{"compound": "gaseous SiF2(NHMe)", "system": "name: difluoro(methylamido)silicon", "method": "ωB97M-V//ωB97X-D3(BJ)", "positive-ion energy change on relaxing from the neutral's geometry [eV]": -1.32, "negative-ion energy change on relaxing from the neutral's geometry [eV]": -0.83}
{"compound": "gaseous MoO(Me-amd)2", "system": "name: bis(N,N'-dimethylacetamidinato)oxomolybdenum", "method": "ωB97M-V//ωB97X-D3(BJ)", "positive-ion energy change on relaxing from the neutral's geometry [eV]": -0.21}
{"compound": "gaseous VO2Br", "system": "name: bromodioxovanadium", "method": "ωB97M-V//ωB97X-D3(BJ)", "positive-ion energy change on relaxing from the neutral's geometry [eV]": -0.41, "negative-ion energy change on relaxing from the neutral's geometry [eV]": -0.36}
{"compound": "gaseous Au(CNMe)", "system": "name: (methyl isocyanide)gold", "method": "ωB97M-V//ωB97X-D3(BJ)", "positive-ion energy change on relaxing from the neutral's geometry [eV]": -0.08}
{"compound": "gaseous Mo(NtBu)2(NMe2)2", "system": "name: bis(tert-butylimido)bis(dimethylamido)molybdenum", "method": "ωB97M-V//ωB97X-D3(BJ)", "positive-ion energy change on relaxing from the neutral's geometry [eV]": -0.15}
{"compound": "gaseous Al(iBu)", "system": "name: isobutylaluminium", "method": "ωB97M-V//ωB97X-D3(BJ)", "positive-ion energy change on relaxing from the neutral's geometry [eV]": -0.17}
{"compound": "gaseous ZrCl2", "system": "name: zirconium dichloride", "method": "ωB97M-V//ωB97X-D3(BJ)", "remark": "not a one-electron transition, so may not be a spectrum's first strong band", "positive-ion energy change on relaxing from the neutral's geometry [eV]": -0.24}
{"compound": "gaseous MoMe5", "system": "name: pentamethylmolybdenum", "method": "ωB97M-V//ωB97X-D3(BJ)", "cation relaxation energy (E_rearranged − E_neutral geometry) [eV]": -0.77, "negative-ion energy change on relaxing from the neutral's geometry [eV]": -0.79}
{"compound": "gaseous Mo(EtCp)(CO)2(NO)", "system": "name: dicarbonyl(ethylcyclopentadienyl)(nitrosyl)molybdenum", "method": "ωB97M-V//ωB97X-D3(BJ)", "positive-ion energy change on relaxing from the neutral's geometry [eV]": -0.34, "negative-ion energy change on relaxing from the neutral's geometry [eV]": -0.56}
{"compound": "gaseous PbH4", "system": "name: lead tetrahydride", "method": "ωB97M-V//ωB97X-D3(BJ)", "ΔE for relaxation of the cation from the neutral geometry to a weakly bound fragment complex [eV]": -2.97}
{"compound": "gaseous NHCl", "system": "name: chlorohydridonitrogen", "method": "ωB97M-V//ωB97X-D3(BJ)", "remark": "a ground state's spin is unsure", "positive-ion energy change on relaxing from the neutral's geometry [eV]": -0.29}
{"compound": "gaseous MnMe(CO)4", "system": "name: tetracarbonyl(methyl)manganese", "method": "ωB97M-V//ωB97X-D3(BJ)", "remark": "a ground state's spin is unsure", "positive-ion energy change on relaxing from the neutral's geometry [eV]": -0.69}
{"compound": "gaseous nBuOH", "system": "name: 1-butanol", "method": "ωB97M-V//ωB97X-D3(BJ)", "cation relaxation energy (E_rearranged − E_neutral geometry) [eV]": -0.92}
{"compound": "gaseous GaH3(C2H4)", "system": "name: (ethylene)trihydridogallium", "method": "ωB97M-V//ωB97X-D3(BJ)", "cation relaxation energy (E_rearranged − E_neutral geometry) [eV]": -2.60}
{"compound": "gaseous MoO", "system": "name: molybdenum monoxide", "method": "ωB97M-V//ωB97X-D3(BJ)", "remark": "a ground state's spin is unsure", "positive-ion energy change on relaxing from the neutral's geometry [eV]": -0.12, "negative-ion energy change on relaxing from the neutral's geometry [eV]": -0.01}
{"compound": "gaseous HMe-amd", "system": "name: N,N'-dimethylacetamidine", "method": "ωB97M-V//ωB97X-D3(BJ)", "positive-ion energy change on relaxing from the neutral's geometry [eV]": -0.38}
{"compound": "gaseous AlH2(SMe)", "system": "name: dihydrido(methanethiolato)aluminium", "method": "ωB97M-V//ωB97X-D3(BJ)", "positive-ion energy change on relaxing from the neutral's geometry [eV]": -0.39}
{"compound": "gaseous RhMe(CO)3", "system": "name: tricarbonyl(methyl)rhodium", "method": "ωB97M-V//ωB97X-D3(BJ)", "positive-ion energy change on relaxing from the neutral's geometry [eV]": -0.30, "negative-ion energy change on relaxing from the neutral's geometry [eV]": -0.12}
{"compound": "gaseous GeHMe", "system": "name: hydrido(methyl)germanium", "method": "ωB97M-V//ωB97X-D3(BJ)", "positive-ion energy change on relaxing from the neutral's geometry [eV]": -0.41, "negative-ion energy change on relaxing from the neutral's geometry [eV]": -0.05}
{"compound": "gaseous CrOCl", "system": "name: chlorooxochromium", "method": "ωB97M-V//ωB97X-D3(BJ)", "remark": "a ground state's spin is unsure; spin-contaminated", "positive-ion energy change on relaxing from the neutral's geometry [eV]": -0.25}
{"compound": "gaseous Si(SH)3", "system": "name: tris(sulfanyl)silicon", "method": "ωB97M-V//ωB97X-D3(BJ)", "positive-ion energy change on relaxing from the neutral's geometry [eV]": -1.09, "negative-ion energy change on relaxing from the neutral's geometry [eV]": -0.86}
{"compound": "gaseous AsClBr2", "system": "name: dibromochloroarsine", "method": "ωB97M-V//ωB97X-D3(BJ)", "positive-ion energy change on relaxing from the neutral's geometry [eV]": -0.37, "negative-ion energy change on relaxing from the neutral's geometry [eV]": -1.46}
{"compound": "gaseous NFCl2", "system": "name: dichlorofluoroamine", "method": "ωB97M-V//ωB97X-D3(BJ)", "positive-ion energy change on relaxing from the neutral's geometry [eV]": -0.91, "E⁻(R_anion) − E⁻(R_neutral) for an anion made of weakly interacting fragments [eV]": -1.86}
{"compound": "gaseous thd", "system": "name: the neutral radical of the 2,2,6,6-tetramethyl-3,5-heptanedionato ligand", "method": "ωB97M-V//ωB97X-D3(BJ)", "cation relaxation energy (E_rearranged − E_neutral geometry) [eV]": -3.31, "negative-ion energy change on relaxing from the neutral's geometry [eV]": -0.49}